Q: What does DFT (r2SCAN) give for ordered Hf0.5Ti0.5WC2 (No. 164)?
A: The density is 12.52 g/cm³, the cohesive energy is 7.77 eV/atom and the states at Fermi level is 0.05 per eV per atom.

Task: estimate the DFT (r2SCAN) result for MgGa2GeP4 (Pmn21).
Answer: density 3.53 g/cm³, energy above competing phases 19 meV/atom and cohesive energy 3.55 eV/atom

Task: estimate the DFT (r2SCAN) result for K2BaO2 (No. 164).
Answer: density 3.87 g/cm³, energy above competing phases 40 meV/atom and cohesive energy 3.65 eV/atom

Task: estimate the hybrid DFT (HSE06) result for Ni2Cu2Zn3Sn (I-42d).
Answer: density 8.72 g/cm³ and energy above competing phases 45 meV/atom

Task: estimate the DFT (r2SCAN) result for Li2Y2Zr5N8 (No. 164).
Answer: density 6.14 g/cm³, energy above competing phases 65 meV/atom, cohesive energy 6.31 eV/atom and states at Fermi level 0.22 per eV per atom

Q: What does r²SCAN+rVV10 give for K47Mg8Hg2I63 (No. 5)?
A: The density is 3.24 g/cm³, the energy above competing phases is 46 meV/atom and the cohesive energy is 2.78 eV/atom.

In experiments on BaLu2S4 (Pnma), the density is 5.99 g/cm³ (CaFe2O4 type, X-ray density).
Task: estimate the DFT (r2SCAN) result for BaLu2S4 (No. 62).
Answer: density 5.91 g/cm³, energy above competing phases -78 meV/atom and cohesive energy 5.63 eV/atom

Q: What does r²SCAN+rVV10 give for Zr2Si2Te3S4 (No. 2)?
A: The density is 3.98 g/cm³, the energy above competing phases is 36 meV/atom and the cohesive energy is 4.73 eV/atom.

Q: What does DFT (r2SCAN) give for KInSe2 (No. 140)?
A: The density is 4.49 g/cm³, the energy above competing phases is -76 meV/atom and the cohesive energy is 3.19 eV/atom.

Q: What does DFT (r2SCAN) give for K2VO3 (No. 64)?
A: The density is 2.83 g/cm³, the energy above competing phases is 39 meV/atom and the cohesive energy is 4.79 eV/atom.

In the lab, Ca12Al14O33 (cubic, I-43d) shows a density of 2.7 g/cm³ (single crystal).
Task: estimate the DFT (r2SCAN) result for C12A7 (No. 1).
Answer: density 2.68 g/cm³, energy above competing phases 15 meV/atom and cohesive energy 6.16 eV/atom

Task: estimate the r²SCAN+rVV10 result for Hg2Mo3I7Br (P-1).
Answer: density 6.07 g/cm³, energy above competing phases 9 meV/atom and cohesive energy 2.82 eV/atom

Q: What does DFT (r2SCAN) give for Ca3Ag4ZnAs4S12 (No. 146)?
A: The density is 3.55 g/cm³, the energy above competing phases is 50 meV/atom and the cohesive energy is 3.52 eV/atom.

Q: What does r²SCAN+rVV10 give for Rb2NaLiSr4I12 (C2/m)?
A: The density is 3.75 g/cm³, the energy above competing phases is 43 meV/atom and the cohesive energy is 3.25 eV/atom.

Task: estimate the DFT (r2SCAN) result for Hf5Tl2B8 (No. 187).
Answer: density 12.18 g/cm³, cohesive energy 6.52 eV/atom and states at Fermi level 0.309 per eV per atom

Q: What does r²SCAN+rVV10 give for ZrIrSb (F-43m)?
A: The density is 10.70 g/cm³, the energy above competing phases is -329 meV/atom and the cohesive energy is 6.51 eV/atom.

Task: estimate the DFT (r2SCAN) result for PdGe2 (No. 64).
Answer: density 8.01 g/cm³, energy above competing phases 136 meV/atom, cohesive energy 4.09 eV/atom and states at Fermi level 0.34 per eV per atom

Q: What does DFT (r2SCAN) give for Ti4W6O25 (No. 63)?
A: The density is 4.72 g/cm³, the energy above competing phases is 69 meV/atom and the cohesive energy is 6.52 eV/atom.

Q: What does r²SCAN+rVV10 give for CuHgBeGaTe4 (No. 82)?
A: The density is 6.49 g/cm³, the energy above competing phases is 11 meV/atom and the cohesive energy is 3.03 eV/atom.

Task: estimate the DFT (r2SCAN) result for V5TcNi2 (No. 115).
Answer: density 7.75 g/cm³, energy above competing phases 59 meV/atom, cohesive energy 5.07 eV/atom and states at Fermi level 1.03 per eV per atom

Q: What does DFT (r2SCAN) give for YPd4HgCd (No. 65)?
A: The density is 11.14 g/cm³, the cohesive energy is 3.76 eV/atom and the states at Fermi level is 0.171 per eV per atom.

Task: estimate the DFT (r2SCAN) result for Ba3Mg2Sc2As2O5 (No. 139).
Answer: density 4.97 g/cm³ and cohesive energy 5.33 eV/atom

Task: estimate the DFT (r2SCAN) result for HfTa2Co2CuInSn2 (No. 156).
Answer: density 11.04 g/cm³ and cohesive energy 5.16 eV/atom

Q: What does DFT (r2SCAN) give for W2AlB2 (No. 119)?
A: The density is 12.49 g/cm³, the energy above competing phases is 19 meV/atom, the cohesive energy is 6.71 eV/atom and the states at Fermi level is 0.28 per eV per atom.